Calculated properties

Task: estimate the the study of a defect (r2SCAN+rVV10, against HSE06's band edges) result for the H_i defect in Bi3O2S3 (I4/mmm, #139).
Answer: defect formation energy (DFE) with E_F at the center of the band gap, under defect-favoring growth conditions 0.81 eV

Q: What does the study of a defect (r2SCAN, against HSE06's band edges) give for the Ni_Al defect in zinc-blende aluminum monophosphide (F-43m, #216)?
A: The defect formation energy (DFE) with E_F at the center of the band gap, under defect-favoring growth conditions is 1.97 eV.

Q: What does the study of a defect (r2SCAN, against HSE06's band edges) give for the Sn_Mg defect in MgSbF5 (P21/c, #14)?
A: The defect formation energy (DFE) with E_F at the center of the band gap, under defect-favoring growth conditions is 0.81 eV.

Task: estimate the the study of a defect (r2SCAN, against HSE06's band edges) result for Fe on Tm's site in BaTm2O4 (Cmcm).
Answer: defect formation energy (DFE) with E_F at the center of the band gap, under defect-favoring growth conditions 1.02 eV and defect formation energy E_f (most stable site, E_F at mid-gap, growth conditions favoring the defect) 1.02 eV

Q: What does the study of a defect (r2SCAN, against HSE06's band edges, with one trapped carrier's self-interaction removed) give for Cu on Zn's site in ZnGaAsS (R3m)?
A: The defect formation energy (DFE) with E_F at the center of the band gap, under defect-favoring growth conditions is -0.21 eV.

Q: What does the study of a defect (r2SCAN+rVV10, against HSE06's band edges) give for interstitial Co in CuIn3As2Se2 (P-4m2)?
A: The defect formation energy (DFE) with E_F at the center of the band gap, under defect-favoring growth conditions is 1.96 eV and the ΔE_f of the interstitial (E_F at mid-gap, μ of the pure element) is 1.49 eV.

Q: What does the study of a defect (r2SCAN, against HSE06's band edges) give for the H_i defect in Ag2HgSiTe4 (I-42m, #121)?
A: The defect formation energy (DFE) with E_F at the center of the band gap, under defect-favoring growth conditions is 1.40 eV.

Q: What does the study of a defect (r2SCAN, against HSE06's band edges) give for vanadium replacing silver in Ag3Cu3P2S8 (P1, #1)?
A: The defect formation energy (DFE) with E_F at the center of the band gap, under defect-favoring growth conditions is 2.44 eV.

Task: estimate the the study of a defect (r2SCAN, against HSE06's band edges) result for the C_S defect in 15R-zinc monosulfide.
Answer: defect formation energy (DFE) with E_F at the center of the band gap, under defect-favoring growth conditions 3.73 eV

Q: What does the study of a defect (r2SCAN, against HSE06's band edges) give for the V_Se defect in ordered AgGaSe1.5S0.5 (C2, #5)?
A: The defect formation energy (DFE) with E_F at the center of the band gap, under defect-favoring growth conditions is 1.74 eV.

Task: estimate the the study of a defect (r2SCAN, against HSE06's band edges, with one trapped carrier's self-interaction removed) result for the Br_i defect in ordered Mg2.5Zn0.5N2 (Pmmn, #59).
Answer: defect formation energy (DFE) with E_F at the center of the band gap, under defect-favoring growth conditions 4.10 eV and ΔE_f of the interstitial (E_F at mid-gap, μ of the pure element) 2.15 eV

Q: What does the study of a defect (r2SCAN, against HSE06's band edges, with one trapped carrier's self-interaction removed) give for the F_i defect in Ca5Ga6O14 (Cmc21, #36)?
A: The defect formation energy (DFE) with E_F at the center of the band gap, under defect-favoring growth conditions is 1.16 eV and the ΔE_f of the interstitial (E_F at mid-gap, μ of the pure element) is -2.54 eV.